First-principles data

1. BaCu2GeS4 (P3121): DFT-r2SCAN rms displacement at 298 K (S, c) 0.092 Å, rms displacement at 298 K (S, perpendicular to c) 0.093 Å
2. Ni2Mo3O8 (P63mc): r2SCAN+U and HSE06 largest shear thickness coupling k2 8.1 %, largest clamped film e31f 0.82 C/m², largest harvesting figure 6.0 GPa